Simulation summary

Ni₄MnCr (Amm2) | GGA-PBEsol (remark: doubtful: the cell and its end members may not have kept one structure) | mixing enthalpy with respect to Amm2 CrNi₅ and Amm2 CrMn₅ -1.053 meV per atom